## Sn3PtS6Se2 (P3m1), neutral sulfur on the selenium site (S_Se) (next to 3 Pt), relative to the pure elements, supercell of 36 atoms
LDA results
remark: doubtful: it includes the strain energy of another functional's geometry
ΔE_f: -0.37 eV

## Mg3Sc4Cu (110) (P4/mmm), film thickness 4.6 Å
PBEsol results
specific surface energy: 1.14 J/m²

## YFeSi (P4/nmm), neutral yttrium-site vacancy (V_Y), relative to the pure elements, supercell of 24 atoms
r²SCAN+rVV10 results
remark: doubtful: it includes the strain energy of another functional's geometry
ΔE_f: 3.60 eV

## SbSBr (antimony sulfobromide) (C2/m), neutral antimony on the sulfur site (Sb_S), relative to the pure elements, supercell of 36 atoms
PET-OMat-S (machine-learned potential) results
remark: doubtful: it includes the strain energy of another functional's geometry
ΔE_f: 1.64 eV

## Mn3Pd7 (100) (C2/m), film thickness 13.6 Å
PBEsol results
remark: not the ground state
net magnetization: 1.37 μ_B/atom

## Sc2PSe (Pmmn)
r²SCAN+rVV10 results
N(E) within ~0.4 eV of E_F: 0.370 states/eV per atom

## BaAl2Ge2 (I4/mmm), substitutional silicon on the germanium site (Si_Ge), 1 of 10 replaced
SevenNet-0 (machine-learned potential) results
remark: doubtful: it relaxed to a cell whose proportions differ from the given one's by over 8%
substitution energy: 0.19 eV

## Mg3La4Co2 (110) (P2/m), film thickness 6.6 Å
HSE06 results
theoretical band gap E_g: 0.00 eV